First-principles data

Q: What does PBEsol+D3 give for Al (space group Fm-3m) (-1.2% uniaxial strain along [111])?
A: The resistivity times mean free path, ρλ (in the basal plane) is 4.932 10⁻¹⁶ Ω m², the resistivity times mean free path, ρλ (along c) is 5.186 10⁻¹⁶ Ω m², the energy relative to the unstrained cell is 0.879 meV/atom and the uniaxial stress, positive in tension is -1.671 GPa.

Task: estimate the WC result for face-centered cubic Au (-0.75% uniaxial deformation along [111]).
Answer: resistivity times mean free path, ρλ (in the basal plane) 8.402 10⁻¹⁶ Ω m² and resistivity times mean free path, ρλ (along c) 8.466 10⁻¹⁶ Ω m²

Task: estimate the PBEsol result for NbMo2C2 (space group R-3m).
Answer: resistivity times mean free path, ρλ (in the basal plane) 7.391 10⁻¹⁶ Ω m², resistivity times mean free path, ρλ (along c) 12.05 10⁻¹⁶ Ω m², Poisson's ratio (Hill average) 0.304, longitudinal speed of sound in a polycrystal 7.371 km/s, transverse speed of sound in a polycrystal 3.910 km/s and elastic Debye temperature 572.0 K

Task: estimate the PBEsol result for Nb2AlSb3 (space group P-4m2).
Answer: resistivity times mean free path, ρλ (in the basal plane) 47.43 10⁻¹⁶ Ω m², resistivity times mean free path, ρλ (along c) 61.05 10⁻¹⁶ Ω m², Poisson's ratio (Hill average) 0.224, longitudinal speed of sound in a polycrystal 5.482 km/s, transverse speed of sound in a polycrystal 3.271 km/s and elastic Debye temperature 397.2 K